Relaxed structures from a DFT study of SiH3CH3 adsorbed on Si-terminated tetragonal MoSi2(112) precovered with 16.9 Si per nm²

They can include metastable forms and reference structures, such as a clean host or a free molecule. Learned potentials proposed many of the starting structures, and made any amorphous part.

A slab (CH6Mo24Si82), relaxed in rev-vdW-DF2 with the first 48 atoms held:
113
Lattice="12.8556 0 0 -3.222 9.6417 0 0 0 27.5" pbc="T T F"
Si 3.178 3.18 6
Si 9.606 3.18 6
Si -0.039 6.394 6
Si 6.389 6.394 6
Si 3.172 9.608 6
Si 9.6 9.608 6
Si 5.609 2.397 6.673
Si 12.036 2.397 6.673
Si 2.392 5.611 6.673
Si 8.82 5.611 6.673
Si -0.825 8.825 6.673
Si 5.603 8.825 6.673
Mo 1.581 1.583 7.321
Mo 8.009 1.583 7.321
Mo 4.793 4.797 7.321
Mo 11.22 4.797 7.321
Mo 1.576 8.011 7.321
Mo 8.004 8.011 7.321
Si 3.982 0.769 7.968
Si 10.41 0.769 7.968
Si 0.765 3.983 7.968
Si 7.193 3.983 7.968
Si 3.977 7.197 7.968
Si 10.404 7.197 7.968
Si 3.196 3.199 8.641
Si 9.624 3.199 8.641
Si -0.02 6.413 8.641
Si 6.407 6.413 8.641
Si 3.191 9.627 8.641
Si 9.619 9.627 8.641
Mo 5.597 2.385 9.289
Mo 12.024 2.385 9.289
Mo 2.38 5.599 9.289
Mo 8.808 5.599 9.289
Mo -0.836 8.813 9.289
Mo 5.591 8.813 9.289
Si 1.57 1.571 9.937
Si 7.997 1.571 9.937
Si 4.781 4.785 9.937
Si 11.209 4.785 9.937
Si 1.564 7.999 9.937
Si 7.992 7.999 9.937
Si 4 0.787 10.609
Si 10.428 0.787 10.609
Si 0.784 4.001 10.609
Si 7.212 4.001 10.609
Si 3.995 7.215 10.609
Si 10.423 7.215 10.609
Mo 3.184 3.182 11.292
Mo 9.603 3.179 11.285
Mo -0.008 6.389 11.305
Mo 6.41 6.423 11.293
Mo 3.162 9.626 11.272
Mo 9.618 9.632 11.263
Si 5.578 2.41 11.887
Si 12.023 2.414 11.898
Si 2.38 5.606 11.921
Si -0.808 8.783 11.909
Si 5.592 8.823 11.924
Si 8.84 5.58 11.991
Si 1.631 7.972 12.531
Si 8.02 8.084 12.472
Si 1.591 1.595 12.564
Si 7.992 1.6 12.604
Si 4.783 4.823 12.619
Si 11.164 4.782 12.739
Mo 10.402 0.854 13.218
Mo 7.118 3.984 13.207
Mo -2.358 7.247 13.189
Mo 4.014 7.249 13.184
Mo 4.057 0.736 13.309
Mo 0.818 3.957 13.284
Si 6.721 6.411 13.781
Si 3.184 9.551 13.781
Si 9.486 9.578 13.81
Si 3.217 3.143 13.857
Si 9.456 3.197 13.873
Si 0.038 6.38 13.902
Si 2.896 5.376 14.539
Si -1.183 9.343 14.46
Si 5.958 2.164 14.617
Si 11.648 2.913 14.55
Si 5.402 9.451 14.667
Si 8.723 7.351 14.978
Si 1.109 8.339 15.077
Si 1.214 2.527 15.453
Si 6.043 4.657 15.478
Si 11.097 0.077 15.596
Si 5.303 6.952 15.603
Si -1.71 6.55 15.671
Si 3.434 1.568 15.796
Si 8.215 3.836 15.887
Si 0.511 4.885 15.996
Si 3.109 7.598 16.223
Si -0.853 8.624 16.653
Si 6.86 2.111 16.866
Si 4.687 3.31 16.923
Si 11.625 3.503 16.922
Si 2.653 5.326 16.95
Si 4.456 9.53 16.903
Si -0.285 1.311 16.953
Si 9.816 5.129 17.049
Si 6.567 8.353 17.044
Si 8.836 7.345 17.413
Si -2.568 9.133 18.273
H 2.226 2.187 18.609
H 4.884 0.77 19.124
H 0.411 9.326 19.783
C 4.146 0.646 19.931
Si 2.918 2.066 19.938
H 3.611 3.364 20.2
H 4.689 0.604 20.887
H 1.866 1.867 20.98

A slab (CH6Mo24Si82), relaxed in rev-vdW-DF2 with the first 48 atoms held:
113
Lattice="12.8556 0 0 -3.222 9.6417 0 0 0 27.5" pbc="T T F"
Si 3.178 3.18 6
Si 9.606 3.18 6
Si -0.039 6.394 6
Si 6.389 6.394 6
Si 3.172 9.608 6
Si 9.6 9.608 6
Si 5.609 2.397 6.673
Si 12.036 2.397 6.673
Si 2.392 5.611 6.673
Si 8.82 5.611 6.673
Si -0.825 8.825 6.673
Si 5.603 8.825 6.673
Mo 1.581 1.583 7.321
Mo 8.009 1.583 7.321
Mo 4.793 4.797 7.321
Mo 11.22 4.797 7.321
Mo 1.576 8.011 7.321
Mo 8.004 8.011 7.321
Si 3.982 0.769 7.968
Si 10.41 0.769 7.968
Si 0.765 3.983 7.968
Si 7.193 3.983 7.968
Si 3.977 7.197 7.968
Si 10.404 7.197 7.968
Si 3.196 3.199 8.641
Si 9.624 3.199 8.641
Si -0.02 6.413 8.641
Si 6.407 6.413 8.641
Si 3.191 9.627 8.641
Si 9.619 9.627 8.641
Mo 5.597 2.385 9.289
Mo 12.024 2.385 9.289
Mo 2.38 5.599 9.289
Mo 8.808 5.599 9.289
Mo -0.836 8.813 9.289
Mo 5.591 8.813 9.289
Si 1.57 1.571 9.937
Si 7.997 1.571 9.937
Si 4.781 4.785 9.937
Si 11.209 4.785 9.937
Si 1.564 7.999 9.937
Si 7.992 7.999 9.937
Si 4 0.787 10.609
Si 10.428 0.787 10.609
Si 0.784 4.001 10.609
Si 7.212 4.001 10.609
Si 3.995 7.215 10.609
Si 10.423 7.215 10.609
Mo 3.184 3.185 11.291
Mo 9.602 3.179 11.283
Mo -0.006 6.389 11.304
Mo 6.41 6.425 11.301
Mo 3.162 9.623 11.271
Mo 9.618 9.633 11.26
Si 5.578 2.409 11.888
Si 12.025 2.416 11.895
Si 2.381 5.607 11.923
Si -0.807 8.783 11.907
Si 5.593 8.822 11.922
Si 8.842 5.578 11.992
Si 1.63 7.972 12.537
Si 8.019 8.083 12.469
Si 1.589 1.597 12.561
Si 7.991 1.595 12.608
Si 4.787 4.825 12.626
Si 11.164 4.782 12.735
Mo 10.407 0.856 13.214
Mo 7.119 3.978 13.212
Mo -2.358 7.248 13.182
Mo 4.015 7.254 13.202
Mo 4.057 0.735 13.305
Mo 0.819 3.959 13.283
Si 6.747 6.402 13.796
Si 3.18 9.548 13.784
Si 9.479 9.572 13.804
Si 3.221 3.142 13.851
Si 9.455 3.196 13.871
Si 0.036 6.39 13.897
Si 11.647 2.92 14.544
Si 2.903 5.366 14.537
Si -1.194 9.37 14.455
Si 5.967 2.154 14.625
Si 5.413 9.439 14.639
Si 8.738 7.355 14.986
Si 1.066 8.364 15.091
Si 1.219 2.528 15.44
Si 6.035 4.635 15.491
Si 11.097 0.08 15.594
Si 5.34 6.929 15.613
Si -1.716 6.543 15.661
Si 3.446 1.589 15.789
Si 8.22 3.837 15.888
Si 0.513 4.902 15.98
Si 3.117 7.599 16.099
Si -0.889 8.617 16.637
Si -0.276 1.312 16.946
Si 6.891 2.09 16.862
Si 11.631 3.504 16.913
Si 2.655 5.359 16.934
Si 4.464 9.512 16.86
Si 4.724 3.273 16.974
Si 9.819 5.133 17.052
Si 6.576 8.353 17.053
Si 8.859 7.364 17.426
Si -2.545 9.159 18.304
H -0.523 6.312 18.633
H 2.028 7.975 19.027
H 0.677 8.953 19.658
C 1.289 8.057 19.84
Si 0.215 6.519 19.922
H 1.042 5.297 20.165
H 1.835 8.199 20.784
H -0.802 6.635 21.01

A slab (CH6Mo24Si82), relaxed in rev-vdW-DF2 with the first 48 atoms held:
113
Lattice="12.8556 0 0 -3.222 9.6417 0 0 0 27.5" pbc="T T F"
Si 3.178 3.18 6
Si 9.606 3.18 6
Si -0.039 6.394 6
Si 6.389 6.394 6
Si 3.172 9.608 6
Si 9.6 9.608 6
Si 5.609 2.397 6.673
Si 12.036 2.397 6.673
Si 2.392 5.611 6.673
Si 8.82 5.611 6.673
Si -0.825 8.825 6.673
Si 5.603 8.825 6.673
Mo 1.581 1.583 7.321
Mo 8.009 1.583 7.321
Mo 4.793 4.797 7.321
Mo 11.22 4.797 7.321
Mo 1.576 8.011 7.321
Mo 8.004 8.011 7.321
Si 3.982 0.769 7.968
Si 10.41 0.769 7.968
Si 0.765 3.983 7.968
Si 7.193 3.983 7.968
Si 3.977 7.197 7.968
Si 10.404 7.197 7.968
Si 3.196 3.199 8.641
Si 9.624 3.199 8.641
Si -0.02 6.413 8.641
Si 6.407 6.413 8.641
Si 3.191 9.627 8.641
Si 9.619 9.627 8.641
Mo 5.597 2.385 9.289
Mo 12.024 2.385 9.289
Mo 2.38 5.599 9.289
Mo 8.808 5.599 9.289
Mo -0.836 8.813 9.289
Mo 5.591 8.813 9.289
Si 1.57 1.571 9.937
Si 7.997 1.571 9.937
Si 4.781 4.785 9.937
Si 11.209 4.785 9.937
Si 1.564 7.999 9.937
Si 7.992 7.999 9.937
Si 4 0.787 10.609
Si 10.428 0.787 10.609
Si 0.784 4.001 10.609
Si 7.212 4.001 10.609
Si 3.995 7.215 10.609
Si 10.423 7.215 10.609
Mo 3.184 3.183 11.292
Mo 9.603 3.179 11.283
Mo -0.008 6.389 11.305
Mo 6.41 6.423 11.294
Mo 3.162 9.626 11.272
Mo 9.618 9.632 11.263
Si 5.578 2.41 11.888
Si 12.024 2.415 11.896
Si 2.38 5.606 11.921
Si -0.808 8.784 11.909
Si 5.592 8.822 11.924
Si 8.84 5.58 11.992
Si 1.631 7.972 12.531
Si 8.019 8.083 12.472
Si 1.59 1.595 12.565
Si 7.992 1.599 12.604
Si 4.784 4.823 12.619
Si 11.163 4.782 12.738
Mo 10.403 0.854 13.217
Mo 7.118 3.982 13.207
Mo -2.358 7.247 13.189
Mo 4.013 7.249 13.186
Mo 4.057 0.736 13.309
Mo 0.818 3.958 13.283
Si 6.724 6.409 13.784
Si 3.183 9.553 13.782
Si 9.487 9.578 13.809
Si 3.217 3.142 13.856
Si 9.455 3.196 13.873
Si 0.036 6.383 13.901
Si 11.648 2.91 14.544
Si 2.897 5.373 14.538
Si -1.183 9.344 14.463
Si 5.955 2.166 14.621
Si 5.403 9.45 14.662
Si 8.726 7.349 14.979
Si 1.105 8.343 15.076
Si 1.215 2.532 15.453
Si 6.039 4.651 15.48
Si 11.097 0.074 15.594
Si 5.306 6.946 15.604
Si -1.709 6.554 15.674
Si 3.433 1.57 15.796
Si 8.215 3.836 15.888
Si 0.506 4.891 15.989
Si 3.109 7.601 16.209
Si -0.852 8.632 16.66
Si -0.284 1.31 16.947
Si 6.869 2.104 16.867
Si 4.701 3.292 16.936
Si 11.619 3.5 16.909
Si 2.649 5.334 16.943
Si 4.46 9.525 16.898
Si 9.815 5.132 17.05
Si 6.569 8.35 17.043
Si 8.84 7.351 17.415
Si -2.565 9.14 18.283
H 2.289 2.212 18.568
H 0.575 4.553 19.54
Si 2.24 2.752 19.969
H -0.228 3.063 20.102
H 3.434 3.628 20.161
C 0.649 3.71 20.245
H 2.34 1.596 20.908
H 0.612 4.117 21.266

A slab (CH6Mo24Si82), relaxed in rev-vdW-DF2 with the first 48 atoms held:
113
Lattice="12.8556 0 0 -3.222 9.6417 0 0 0 27.5" pbc="T T F"
Si 3.178 3.18 6
Si 9.606 3.18 6
Si -0.039 6.394 6
Si 6.389 6.394 6
Si 3.172 9.608 6
Si 9.6 9.608 6
Si 5.609 2.397 6.673
Si 12.036 2.397 6.673
Si 2.392 5.611 6.673
Si 8.82 5.611 6.673
Si -0.825 8.825 6.673
Si 5.603 8.825 6.673
Mo 1.581 1.583 7.321
Mo 8.009 1.583 7.321
Mo 4.793 4.797 7.321
Mo 11.22 4.797 7.321
Mo 1.576 8.011 7.321
Mo 8.004 8.011 7.321
Si 3.982 0.769 7.968
Si 10.41 0.769 7.968
Si 0.765 3.983 7.968
Si 7.193 3.983 7.968
Si 3.977 7.197 7.968
Si 10.404 7.197 7.968
Si 3.196 3.199 8.641
Si 9.624 3.199 8.641
Si -0.02 6.413 8.641
Si 6.407 6.413 8.641
Si 3.191 9.627 8.641
Si 9.619 9.627 8.641
Mo 5.597 2.385 9.289
Mo 12.024 2.385 9.289
Mo 2.38 5.599 9.289
Mo 8.808 5.599 9.289
Mo -0.836 8.813 9.289
Mo 5.591 8.813 9.289
Si 1.57 1.571 9.937
Si 7.997 1.571 9.937
Si 4.781 4.785 9.937
Si 11.209 4.785 9.937
Si 1.564 7.999 9.937
Si 7.992 7.999 9.937
Si 4 0.787 10.609
Si 10.428 0.787 10.609
Si 0.784 4.001 10.609
Si 7.212 4.001 10.609
Si 3.995 7.215 10.609
Si 10.423 7.215 10.609
Mo 3.185 3.186 11.291
Mo 9.602 3.178 11.284
Mo -0.006 6.389 11.304
Mo 6.408 6.425 11.303
Mo 3.163 9.62 11.27
Mo 9.618 9.633 11.257
Si 5.578 2.409 11.889
Si 12.027 2.417 11.894
Si 2.38 5.607 11.925
Si -0.806 8.784 11.905
Si 5.594 8.822 11.92
Si 8.842 5.577 11.992
Si 1.629 7.973 12.539
Si 8.02 8.081 12.469
Si 1.588 1.598 12.559
Si 7.99 1.594 12.612
Si 4.788 4.826 12.628
Si 11.166 4.782 12.735
Mo 10.411 0.856 13.21
Mo 7.12 3.977 13.212
Mo -2.358 7.248 13.178
Mo 4.015 7.257 13.215
Mo 4.055 0.736 13.302
Mo 0.819 3.96 13.278
Si 6.752 6.399 13.8
Si 3.178 9.552 13.786
Si 9.478 9.572 13.801
Si 3.218 3.139 13.85
Si 9.459 3.196 13.871
Si 0.035 6.391 13.898
Si -1.199 9.371 14.45
Si 11.653 2.92 14.546
Si 2.904 5.362 14.539
Si 5.965 2.156 14.63
Si 5.419 9.434 14.623
Si 8.742 7.355 14.982
Si 1.053 8.374 15.092
Si 1.223 2.547 15.451
Si 6.034 4.628 15.495
Si 11.098 0.082 15.592
Si 5.346 6.918 15.616
Si -1.717 6.545 15.658
Si 3.445 1.589 15.789
Si 8.223 3.833 15.886
Si 0.518 4.908 15.984
Si 3.116 7.608 16.067
Si -0.896 8.626 16.634
Si 4.466 9.512 16.833
Si -0.28 1.324 16.944
Si 6.9 2.088 16.864
Si 11.63 3.518 16.915
Si 2.66 5.373 16.935
Si 4.737 3.258 16.986
Si 9.816 5.14 17.047
Si 6.571 8.357 17.051
Si 8.855 7.373 17.42
Si -2.55 9.168 18.298
H 1.59 9.11 18.587
H 0.531 6.284 19.06
H 3.18 7.714 19.753
Si 1.799 8.287 19.823
C 0.505 6.933 19.949
H -0.503 7.368 20.029
H 0.682 6.305 20.835
H 1.731 9.202 21.003

A slab (CH6Mo24Si82), relaxed in rev-vdW-DF2 with the first 48 atoms held:
113
Lattice="12.8556 0 0 -3.222 9.6417 0 0 0 27.5" pbc="T T F"
Si 3.178 3.18 6
Si 9.606 3.18 6
Si -0.039 6.394 6
Si 6.389 6.394 6
Si 3.172 9.608 6
Si 9.6 9.608 6
Si 5.609 2.397 6.673
Si 12.036 2.397 6.673
Si 2.392 5.611 6.673
Si 8.82 5.611 6.673
Si -0.825 8.825 6.673
Si 5.603 8.825 6.673
Mo 1.581 1.583 7.321
Mo 8.009 1.583 7.321
Mo 4.793 4.797 7.321
Mo 11.22 4.797 7.321
Mo 1.576 8.011 7.321
Mo 8.004 8.011 7.321
Si 3.982 0.769 7.968
Si 10.41 0.769 7.968
Si 0.765 3.983 7.968
Si 7.193 3.983 7.968
Si 3.977 7.197 7.968
Si 10.404 7.197 7.968
Si 3.196 3.199 8.641
Si 9.624 3.199 8.641
Si -0.02 6.413 8.641
Si 6.407 6.413 8.641
Si 3.191 9.627 8.641
Si 9.619 9.627 8.641
Mo 5.597 2.385 9.289
Mo 12.024 2.385 9.289
Mo 2.38 5.599 9.289
Mo 8.808 5.599 9.289
Mo -0.836 8.813 9.289
Mo 5.591 8.813 9.289
Si 1.57 1.571 9.937
Si 7.997 1.571 9.937
Si 4.781 4.785 9.937
Si 11.209 4.785 9.937
Si 1.564 7.999 9.937
Si 7.992 7.999 9.937
Si 4 0.787 10.609
Si 10.428 0.787 10.609
Si 0.784 4.001 10.609
Si 7.212 4.001 10.609
Si 3.995 7.215 10.609
Si 10.423 7.215 10.609
Mo 3.184 3.182 11.292
Mo 9.603 3.18 11.284
Mo -0.008 6.389 11.305
Mo 6.41 6.423 11.292
Mo 3.162 9.626 11.272
Mo 9.618 9.632 11.263
Si 5.577 2.41 11.887
Si 12.023 2.414 11.898
Si 2.38 5.606 11.921
Si -0.808 8.783 11.909
Si 5.592 8.823 11.924
Si 8.84 5.58 11.992
Si 1.631 7.972 12.53
Si 8.019 8.084 12.472
Si 1.59 1.595 12.565
Si 7.992 1.6 12.604
Si 4.783 4.823 12.619
Si 11.164 4.782 12.739
Mo 10.402 0.854 13.218
Mo 7.117 3.984 13.207
Mo -2.358 7.247 13.19
Mo 4.014 7.248 13.182
Mo 4.058 0.736 13.309
Mo 0.818 3.957 13.284
Si 6.72 6.412 13.781
Si 3.184 9.551 13.781
Si 9.486 9.578 13.811
Si 3.216 3.143 13.857
Si 9.456 3.197 13.873
Si 0.038 6.381 13.902
Si 2.898 5.376 14.54
Si -1.182 9.342 14.459
Si 5.959 2.163 14.617
Si 11.648 2.913 14.551
Si 5.402 9.452 14.669
Si 8.723 7.35 14.978
Si 1.112 8.338 15.075
Si 1.213 2.527 15.453
Si 6.041 4.658 15.477
Si 11.096 0.078 15.596
Si 5.3 6.953 15.602
Si -1.708 6.551 15.673
Si 3.433 1.567 15.796
Si 8.215 3.838 15.886
Si 0.51 4.886 15.995
Si 3.108 7.601 16.231
Si -0.85 8.627 16.654
Si 6.862 2.112 16.866
Si 4.688 3.309 16.922
Si 11.625 3.505 16.922
Si 2.651 5.327 16.949
Si 4.458 9.531 16.907
Si -0.286 1.312 16.953
Si 9.816 5.131 17.048
Si 6.568 8.352 17.043
Si 8.836 7.346 17.413
Si -2.569 9.134 18.271
H 2.21 2.198 18.61
H 4.878 0.793 19.128
H 0.407 9.34 19.777
C 4.136 0.662 19.931
Si 2.901 2.076 19.939
H 3.588 3.377 20.206
H 4.675 0.619 20.889
H 1.849 1.869 20.979
